Crystal, Symmetry, Case, Method, Remark, Formation energy from the elements [eV atom⁻¹], measured
potassium vanadium manganese fluoride (K2VMnF6), Fm-3m, -, PBEsol, -, -2.54, -
Mg2Ga2Se3Te2, P-3m1, -, rev-vdW-DF2, -, -0.79, -
intermetallic W5Ru3, Pm, -, HSE06, doubtful: it includes the strain energy of another functional's geometry, 0.16, -
Ge4C, R3m, -, PBEsol, -, 0.49, -
CsZn4P2As, P4/mmm, -, HSE06, -, -0.39, -
ZnSnPAs, I212121, -, r2SCAN, -, -0.26, -
ZrSnS3Se, C2/m, -, LDA, doubtful: it includes the strain energy of another functional's geometry, -0.94, -
intermetallic Mg2AgZn3, R-3m, -, HSE06, -, -0.17, -
Mn6Bi3SeS2, C2/m, -, HSE06, -, -0.50, -
intermetallic MoAu4, R-3m, -, AM05, doubtful: it includes the strain energy of another functional's geometry, 0.12, -
La4Pt4SbP3, Imm2, -, r2SCAN, -, -1.48, -
rubidium bismuth indium chloride (RbBiIn2Cl6), R3, -, mBEEF, doubtful: it includes the strain energy of another functional's geometry, -1.28, -
intermetallic ZrTiNi, P4/nmm, -, r2SCAN, -, -0.25, -
Al2SSe2, Imm2, -, vdW-DF-cx, doubtful: it includes the strain energy of another functional's geometry, -0.97, -
intermetallic PdIn2, P4/mmm, -, r2SCAN, -, -0.42, -
TaTiB4, Pmma, 2 + 2 superlattice, r2SCAN, -, -0.94, -
Mg4LaZn, P4/mmm, -, MACE-MPA-0 (machine-learned potential), -, -0.06, -
calcium scandium phosphide (CaScP), P4/nmm, -, r²SCAN+rVV10, -, -1.07, -
gadolinium scandium sulfide (Gd3ScS), Pm-3m, -, r2SCAN, -, -0.72, -
GaIn2BP4, Amm2, -, HSE06, -, -0.15, -
Cd2ZnSe2Te, I-4m2, -, PET-OMat-S (machine-learned potential), -, -0.57, -
Cu2Sb, Fm-3m, -, LDA, -, 0.17, "Cu2Sb (γ, P4/nmm): formation enthalpy -12.6 kJ/mol"
ordered Sn0.25Si0.25Ge0.5, C2/m, -, r²SCAN+rVV10, -, 0.06, -
ordered ScTe0.5S0.5, R-3m, -, HSE06, -, -1.67, -
titanium selenide (Ti2Se), P63/mmc, -, HSE06, -, -0.83, -
AgAlSSe, Pm, -, HSE06+D3(BJ), -, -0.64, -
Sc3GeTe2, P-3m1, -, AM05, -, -1.08, -
calcium carbonate (CaCO3), C2/m, -, HSE06, -, -2.30, "CaCO3 (R-3c): formation enthalpy -1207.6 kJ/mol, or -2.5032 eV/atom (298 K)"
intermetallic Ag3CuIn2, Pm, -, HSE06, -, -0.05, -
chromium silver telluride (CrAg3Te4), P-43m, -, r2SCAN, -, -0.07, -
calcium lanthanum oxide (Ca3La4O9), R32, -, MACE-MPA-0 (machine-learned potential), -, -3.25, -
Sc2GeC, R3m, -, LDA, -, -0.68, -